formula & case & method & remark & ¹⁷O quadrupole coupling C_Q (eQV_zz/h) [MHz] \\
\hline
amorphous InGaZnO4 of low density (5.24 g/cm³) & O atom (bonded to 2 In and 1 Ga; 3.76 Å from the defect) at an O vacancy holding one H (charge +1; as H on metal; the missing O was bonded to 2 Ga and 1 Zn; nearest metals Ga at 1.8 Å, Ga at 2.1 Å, Zn at 2.7 Å, In at 3.6 Å and In at 3.9 Å) & LAK on r²SCAN geometries & such values missed their lab check; a learned potential made the glass & 5.23 \\